First-principles data

crystal	space group	case	functional	result
Hf3Co2Ir	P4/mmm	193Ir Mössbauer spectrum	DFT-r2SCAN	Ir IS vs. Ir metal 1.52 mm/s
Dy7Ir2Te2	Imm2	193Ir Mössbauer spectrum	DFT-r2SCAN	Ir IS vs. Ir metal 2.46 mm/s
MgIr	C2/m, #12	recoil-free γ-ray resonance absorption by iridium-193	DFT-r2SCAN	Ir IS vs. Ir metal 0.49 mm/s
ZrIrCu4	F-43m, #216	recoil-free γ-ray resonance absorption by iridium-193	DFT-r2SCAN	Ir IS vs. Ir metal -0.25 mm/s; Ir quadrupole splitting 0.00 mm/s
Rh5IrS8	F-43m, #216	recoil-free γ-ray resonance absorption by iridium-193	DFT-r2SCAN	Ir IS vs. Ir metal -0.41 mm/s; Ir quadrupole splitting 0.00 mm/s
Ba3IrO7	P4/mbm	193Ir Mössbauer spectrum	DFT-r2SCAN	Ir IS vs. Ir metal 2.32 mm/s
K2Ir(IO3)6	R-3, #148	recoil-free γ-ray resonance absorption by iridium-193	DFT-r2SCAN	Ir IS vs. Ir metal -1.10 mm/s
RhIr4	I4/m, #87	recoil-free γ-ray resonance absorption by iridium-193	DFT-r2SCAN	Ir IS vs. Ir metal 0.19 mm/s
CoRh2Ir	Cm	193Ir Mössbauer spectrum	DFT-r2SCAN	Ir IS vs. Ir metal 0.84 mm/s
LaRhIr2Ga4	R-3m, #166	recoil-free γ-ray resonance absorption by iridium-193	DFT-r2SCAN	Ir IS vs. Ir metal -0.29 mm/s
LaIr2In5	Immm	193Ir Mössbauer spectrum	DFT-r2SCAN	Ir IS vs. Ir metal -0.05 mm/s
TiNbRhIr	I-4m2	193Ir Mössbauer spectrum	DFT-r2SCAN	Ir IS vs. Ir metal 1.53 mm/s
Ba3CaIr2O9	C2/c, #15	recoil-free γ-ray resonance absorption by iridium-193	DFT-r2SCAN	Ir IS vs. Ir metal 0.13 mm/s
Ti3Ni2IrAl3	P-62m, #189	recoil-free γ-ray resonance absorption by iridium-193	DFT-r2SCAN	Ir IS vs. Ir metal 0.59 mm/s
Ba2RhIrSn4	Amm2	193Ir Mössbauer spectrum	DFT-r2SCAN	Ir IS vs. Ir metal -0.26 mm/s
IrIn2Ga	I41/amd, #141	recoil-free γ-ray resonance absorption by iridium-193	DFT-r2SCAN	Ir IS vs. Ir metal 0.21 mm/s
Mg6RhIr2	P-3m1, #164	recoil-free γ-ray resonance absorption by iridium-193	DFT-r2SCAN	Ir IS vs. Ir metal 0.21 mm/s
Y3IrAl3SnGe	P-6, #174	recoil-free γ-ray resonance absorption by iridium-193	DFT-r2SCAN	Ir IS vs. Ir metal 0.74 mm/s
RhIrGa4	I41/amd, #141	recoil-free γ-ray resonance absorption by iridium-193	DFT-r2SCAN	Ir IS vs. Ir metal 1.07 mm/s; Ir quadrupole splitting 0.00 mm/s
Mg8NiIr2	C2/m	193Ir Mössbauer spectrum	DFT-r2SCAN	Ir IS vs. Ir metal 0.92 mm/s
Ca4Ir6O19	I23	193Ir Mössbauer spectrum	DFT-r2SCAN	Ir IS vs. Ir metal 0.04 mm/s
CoIr2Ga4	R-3m, #166	recoil-free γ-ray resonance absorption by iridium-193	DFT-r2SCAN	Ir IS vs. Ir metal 0.36 mm/s
BiMgIrO6	P-31c, #163	recoil-free γ-ray resonance absorption by iridium-193	DFT-r2SCAN	Ir IS vs. Ir metal 0.59 mm/s
V6IrSb	Pm-3, #200	recoil-free γ-ray resonance absorption by iridium-193	DFT-r2SCAN	Ir IS vs. Ir metal 2.13 mm/s; Ir quadrupole splitting 0.00 mm/s
Nb6RhIr	Pm-3	193Ir Mössbauer spectrum	DFT-r2SCAN	Ir IS vs. Ir metal 1.69 mm/s; Ir quadrupole splitting 0.00 mm/s
Ta3IrAl2C	Fd-3m, #227	recoil-free γ-ray resonance absorption by iridium-193	DFT-r2SCAN	Ir IS vs. Ir metal 0.73 mm/s
Hf2CoIr	Fm-3m, #225	recoil-free γ-ray resonance absorption by iridium-193	DFT-r2SCAN	Ir IS vs. Ir metal 2.00 mm/s
Ti4IrC2	Cmcm, #63	recoil-free γ-ray resonance absorption by iridium-193	DFT-r2SCAN	Ir IS vs. Ir metal 2.53 mm/s
SrIrPtAl2	P4/nmm, #129	recoil-free γ-ray resonance absorption by iridium-193	DFT-r2SCAN	Ir IS vs. Ir metal 0.39 mm/s
LaRhIr2Al4	R-3m, #166	recoil-free γ-ray resonance absorption by iridium-193	DFT-r2SCAN	Ir IS vs. Ir metal 0.36 mm/s
La2YMg3Ir2Pt	Amm2, #38	recoil-free γ-ray resonance absorption by iridium-193	DFT-r2SCAN	Ir IS vs. Ir metal 2.29 mm/s
ScMgIr2	P4/mmm, #123	recoil-free γ-ray resonance absorption by iridium-193	DFT-r2SCAN	Ir IS vs. Ir metal 0.44 mm/s